Simulation summary

## HfTi3Si3Ge (Pm), +1.6% biaxial strain in the (010) plane
PBEsol results
density of states within about 0.2 eV of the Fermi level: 0.319 states/eV per atom
energy relative to the unstrained cell: 5.968 meV/atom
mean in-plane stress, positive in tension: 4.074 GPa

## Ga4C (P-43m)
rev-vdW-DF2 results
density of states within about 0.2 eV of the Fermi level: 0.317 states/eV per atom

## CsCl-type nickel monoaluminide
PBE results
density of states within about 0.2 eV of the Fermi level: 0.410 states/eV per atom
mean Fermi velocity: 7.413 10⁵ m/s

## ZrTiSe$_4$ (P2/m, #10), +1.5% biaxial strain in the (100) plane, other dimensions held
PBE+D3(BJ) results
density of states within about 0.2 eV of the Fermi level: 0.194 states/eV per atom
energy relative to the unstrained cell: 3.850 meV/atom
mean in-plane stress, positive in tension: 1.917 GPa

## CrSi2-type tantalum digermanide, +0.75% biaxial strain in the (0001) plane
PBEsol results
density of states within about 0.2 eV of the Fermi level: 0.377 states/eV per atom
energy relative to the unstrained cell: 1.878 meV/atom
mean in-plane stress, positive in tension: 2.669 GPa

## titanium nickelide (P$\bar{6}$m2, #187)
PBEsol results
density of states within about 0.2 eV of the Fermi level: 1.363 states/eV per atom
mean Fermi velocity: 2.176 10⁵ m/s

## niccolite (nickel monoarsenide), -1% biaxial strain in the (0001) plane
PBE results
density of states within about 0.2 eV of the Fermi level: 0.566 states/eV per atom
mean in-plane stress, positive in tension: -2.158 GPa

## BaTl2 (P63/mmc), +1.5% biaxial strain in the (0001) plane, other dimensions held
PBE results
remark: doubtful
density of states within about 0.2 eV of the Fermi level: 0.194 states/eV per atom

## W$_2$Si$_3$Ge (Amm2, #38), +0.8% biaxial strain in the (001) plane
r2SCAN results
density of states within about 0.2 eV of the Fermi level: 0.085 states/eV per atom
energy relative to the unstrained cell: 2.694 meV/atom
mean in-plane stress, positive in tension: 3.939 GPa

## WTi$_3$Si$_4$ (Pm, #6), -0.5% uniaxial strain along [100]
PW91 results
density of states within about 0.2 eV of the Fermi level: 0.564 states/eV per atom

## LaNdFeO$_4$ (I4mm, #107)
r2SCAN results
remark: doubtful
density of states within about 0.2 eV of the Fermi level: 0.895 states/eV per atom
spin polarisation near the Fermi level: 70.93 %

## Cu$_6$ZnGe (P$\bar{6}$m2, #187), +2% uniaxial strain along [0001]
MS2 results
density of states within about 0.2 eV of the Fermi level: 0.295 states/eV per atom

## cubic dimagnesium stannide
PBE results
remark: doubtful
density of states within about 0.2 eV of the Fermi level: 0.088 states/eV per atom

## tungsten digermanide (I4/mmm, #139), +0.75% uniaxial strain along [001]
PW91 results
density of states within about 0.2 eV of the Fermi level: 0.294 states/eV per atom
mean Fermi velocity: 4.699 10⁵ m/s

## Sr₂HfNbO₆ (P4/mmm)
r2SCAN results
density of states within about 0.2 eV of the Fermi level: 0.256 states/eV per atom

## ZrTaNb2N4 (R-3m)
PBE results
density of states within about 0.2 eV of the Fermi level: 0.395 states/eV per atom

## TiZrN$_2$ (P$\bar{6}$m2, #187)
WC results
density of states within about 0.2 eV of the Fermi level: 0.272 states/eV per atom
mean Fermi velocity: 4.281 10⁵ m/s

## Al$_2$NiAg (R3m, #160), on the lattice of Co2NiAg
r2SCAN results
density of states within about 0.2 eV of the Fermi level: 0.355 states/eV per atom
mean Fermi velocity: 6.289 10⁵ m/s

## BaSrCoNiO$_5$ (Pmmm, #47), at 4 GPa
PBE+U results
remark: doubtful: the run may have ended in a false, metastable or unconverged electronic or spin state
density of states within about 0.2 eV of the Fermi level: 0.435 states/eV per atom
spin polarisation near the Fermi level: -83.88 %
largest spin moment on one atom: 3.151 μB

## PbHg$_3$SeTe$_3$ (P4/mmm, #123), on the lattice of CdHg3SeTe3
PBEsol results
remark: doubtful
density of states within about 0.2 eV of the Fermi level: 0.426 states/eV per atom

## CoTe (P63/mmc)
r2SCAN results
density of states within about 0.2 eV of the Fermi level: 0.705 states/eV per atom
mean Fermi velocity: 3.569 10⁵ m/s

## SnGeTe$_4$, two-dimensional crystal
PBE results
density of states within about 0.2 eV of the Fermi level: 0.586 states/eV per atom

## TaMoSe$_4$ (P$\bar{6}$m2, #187)
PBEsol results
density of states within about 0.2 eV of the Fermi level: 0.447 states/eV per atom

## TaSi (Fm$\bar{3}$m, #225)
PBEsol results
density of states within about 0.2 eV of the Fermi level: 0.578 states/eV per atom
mean Fermi velocity: 6.554 10⁵ m/s